W-doped MgZnO2 (Pmc2₁), 12.5% W_Zn, 2.6×10²¹ cm⁻³, ordered alloy, periodic array of neutral dopants, at the undoped r2SCAN lattice, site symmetry m, no spin-orbit coupling by DFT (r2SCAN) (remark: not checked against measurements; the host is distorted throughout the cell; another form is close in energy, and other methods may prefer it; the valence band edge is ill-defined) → calculated mean energy of the lowest majority-channel dopant-induced gap band relative to the valence-band maximum 1.63 eV, calculated bottom of the lowest-lying majority-spin impurity band within the bandgap, relative to the VBM 1.10 eV, calculated majority-spin lowest impurity band in the gap, top above the valence band maximum 1.82 eV, occupied fraction of the lowest majority-spin defect band in the energy gap 100 %, W-projected weight of the lowest spin-majority gap impurity band 5 %, percentage of the lowest majority-spin in-gap impurity band on the neighbors of W 3 %
4H-SiC (space group P6₃mc) in which Tl replaces 2.78% of the C atoms (1.3×10²¹ cm⁻³), periodic array of neutral dopants, site beside 4 Si (hexagonal), at the undoped r2SCAN lattice, site symmetry 3m, no spin-orbit coupling by DFT (r2SCAN) (remark: not checked against measurements; another form is close in energy, and other methods may prefer it) → calculated mean energy of the lowest majority-channel dopant-induced gap band relative to the valence-band maximum 1.17 eV, calculated bottom of the lowest-lying majority-spin impurity band within the bandgap, relative to the VBM 1.00 eV, calculated majority-spin lowest impurity band in the gap, top above the valence band maximum 1.25 eV, occupied fraction of the lowest majority-spin defect band in the energy gap 100 %, Tl-projected weight of the lowest spin-majority gap impurity band 32 %, percentage of the lowest majority-spin in-gap impurity band on the neighbors of Tl 27 %